Computed values

mTASK predicts that Ni_Pt in pyrite-type PtN2 (1/16 substitution) has a theoretical largest energy gap near the Fermi level of 0.513 eV and a theoretical HOMO-LUMO gap of 0.513 eV.
r²SCAN gives trigonal BiMnCsCl6(11-20) surface [No. 149] (6.8 Å slab) a maximum site-projected spin moment of 4.392 Bohr magnetons.
r2SCAN+rVV10 gives cubic CoAsTe [No. 198] a formation energy per atom of -0.23 eV atom⁻¹.
PBEsol gives CrNbCN [R3m] an electronic DOS in a window of about ±0.4 eV centered on the Fermi energy of 0.506 states/eV per atom, an electron spin polarization in an energy window around E_F of 26.76 % and a maximum site-projected spin moment of 1.738 Bohr magnetons.
LDA gives rhombohedral ScYSe2 [No. 160] an electronic DOS in a window of about ±0.2 eV centered on the Fermi energy of 0.358 states/eV per atom and a mean Fermi speed of 2.811 10⁵ m/s.
r2SCAN+SOC gives tetragonal Bi4SnSc5(110) surface [No. 87] (13.2 Å slab) (remark: doubtful: it includes the strain energy of another functional's geometry) a surface energy per unit area of 0.80 J m⁻².
OFR2 gives Ti_Zr in tetragonal AuZr2Ge2 [No. 127] (1/12 substitution) an electronic DOS in a window of about ±0.4 eV centered on the Fermi energy of 0.442 states/eV per atom.
HSE06 predicts that orthorhombic FeMn3C4 [No. 25] (remark: doubtful: the cell isn't fully relaxed) has a V/N of 10.8 Å³ per atom.
HSE06 gives fcc Ir [Fm-3m] an electronic DOS in a window of about ±0.4 eV centered on the Fermi energy of 0.664 states/eV per atom.
r²SCAN predicts that Ca2FeIrO6 [C2/m] (remark: not the ground state) has an electronic DOS in a window of about ±0.4 eV centered on the Fermi energy of 0.271 states/eV per atom, an electron spin polarization in an energy window around E_F of -61.57 % and a maximum site-projected spin moment of 3.951 Bohr magnetons.
r²SCAN gives V_In[0] (next to 3 Ag, 3 Au and 6 In) in trigonal In2Ag7Au3 [No. 156] (48-atom cell, chemical potentials of the pure elements) (remark: doubtful) an energy of formation of -0.25 eV.
HSE12s gives Ta2Co3Ni3Al4 [I4/mmm] a theoretical energy band gap of 0.00 eV.
HISS gives monoclinic SnGa2Co3Ge [No. 15] (remark: doubtful: it includes the strain energy of another functional's geometry) an alloy formation enthalpy from the Immm parent compounds Co3Ga2Ge2 and Co3Ga2Sn2 of -50.93 meV per atom.
r²SCAN gives As_Sn in tetragonal SnPd4Ca2Si3 [No. 115] (1/4 substitution) a unit cell dimension a of 4.234 Å, a unit cell dimension c of 10.28 Å, an avg. dopant–NN distance (4 neighbors) of 2.530 Å and a change in cell volume per atom of -0.699 %.
HISS predicts that monoclinic Zr4SiC2 [No. 11] has an electronic DOS in a window of about ±0.4 eV centered on the Fermi energy of 0.339 states/eV per atom.
PBEsol predicts that F_O (5-fold site) in trigonal NiBa3Ge2O8 [No. 164] (1/16 substitution) has a net magnetic moment of the simulation cell (spin only) of 3 Bohr magnetons and a maximum site-projected spin moment of 1.351 Bohr magnetons.
HSE12 predicts that orthorhombic MgHg2O3 [No. 36] has a theoretical energy band gap of 1.26 eV.
LDA gives tetragonal Bi2PtRuTi2 [No. 122] (remark: doubtful) a CBM effective mass of 0.67 mₑ.
LDA gives cubic Rh3Cr [No. 221] an electronic DOS in a window of about ±0.2 eV centered on the Fermi energy of 0.927 states/eV per atom, a mean Fermi speed of 4.790 10⁵ m/s, an electron spin polarization in an energy window around E_F of 40.01 % and a maximum site-projected spin moment of 1.416 Bohr magnetons.
PBEsol gives rhombohedral NiBa3O4 [No. 167] a theoretical HOMO-LUMO gap of 0.594 eV.
PBEsol predicts that monoclinic AuSb [No. 11] has a unit cell dimension a of 4.235 Å, a b of 3.829 Å, a unit cell dimension c of 5.609 Å, a density of 12.11 g/cm^3, a mean nearest-neighbour distance of 2.810 Å and an average nearest-neighbor distance around Sb (CN = 6) of 2.881 Å.
r²SCAN predicts that Sc_In[0] (site 2 of 2) in tetragonal In3TiSc12 [No. 123] (supercell of 32 atoms) has an electronic DOS in a window of about ±0.4 eV centered on the Fermi energy of 1.371 states/eV per atom.
HSE06 gives monoclinic Cr2Sc2CSi2 [No. 12] (remark: doubtful: it includes the strain energy of another functional's geometry) a formation energy per atom of -0.35 eV atom⁻¹.
r²SCAN gives a neutral Mg-on-Ag antisite in Ca3Mg2Ag [P4/mmm] (24-atom cell, from the pure elements) an energy of formation of 0.56 eV.
PBEsol predicts that hexagonal RbFr2Sb [No. 194] has an electronic DOS in a window of about ±0.4 eV centered on the Fermi energy of 0.689 states/eV per atom.
HSE06 predicts that V_Y[0] (site 2 of 3) in rhombohedral Zr3Y5N8 [No. 166] (supercell of 32 atoms) has an electronic DOS in a window of about ±0.4 eV centered on the Fermi energy of 0.117 states/eV per atom.
BEEF-vdW predicts that Ca2GaAl2 [C2/m] has an electronic DOS in a window of about ±0.2 eV centered on the Fermi energy of 0.463 states/eV per atom.
PET-OMAD-S (machine-learned potential) gives tetragonal WVTi [No. 129] a minimum optical phonon frequency ω_min at the Γ point (imaginary modes negative) of 64.37 cm^-1.
r²SCAN gives hexagonal Hf6GeAs2(10-10) surface [No. 189] (12.4 Å slab) a surface energy per unit area of 1.71 J m⁻².
LDA gives Si substituting for In (site 5 of 5) in In5AlAs6 [Pm] (1 in 10) (remark: doubtful: it includes the strain energy of another functional's geometry) a ΔE_sub of 0.97 eV.
HSE06 predicts that Pd16Te15Cl [P-6m2] has an electronic DOS in a window of about ±0.4 eV centered on the Fermi energy of 0.427 states/eV per atom.
BEEF-vdW predicts that triclinic Ag3Cu3O2 [No. 1] has an electronic DOS in a window of about ±0.4 eV centered on the Fermi energy of 0.316 states/eV per atom and an alloy formation enthalpy from the P-31m parent compounds Ag3O and Cu3O of 18.61 meV per atom.